Computed values

At the r2SCAN meta-GGA level, a neutral V vacancy in V2IrB2 in Pnnm (V-rich) shows an E$_{form}$ of 3.04 eV.
At the r2SCAN meta-GGA level, a neutral N vacancy in Y3InN in Pm-3m (N-rich) shows an E$_{form}$ of 4.99 eV.
According to r2SCAN meta-GGA, a neutral O vacancy in Ba4Cu2Sc2O9 in Pmmm (O-rich) has an E$_{form}$ of 0.65 eV.
According to r2SCAN meta-GGA, a v$_\text{Ir}^{0}$ center in IrAc$_{2}$ in Pnma (Ir-rich) has an E$_{form}$ of 2.14 eV.
At the r2SCAN meta-GGA level, a v$_\text{Ir}^{0}$ center in IrMn$_{2}$ in Cmcm (Ir-rich) shows an E$_{form}$ of 2.38 eV.
At the r2SCAN+U level, a v$_\text{Mn}^{0}$ center in MnCeK$_{2}$O$_{4}$ in P2/c (Mn-rich) shows an E$_{form}$ of 2.91 eV.
According to r2SCAN meta-GGA, a neutral O vacancy in PtSnO4 in P2/m (O-rich) has an E$_{form}$ of 3.10 eV.
At the r2SCAN meta-GGA level, a v$_\text{Ba}^{0}$ center in InAg$_{3}$Ba$_{2}$ in Cm (Ba-rich) shows an E$_{form}$ of 2.07 eV.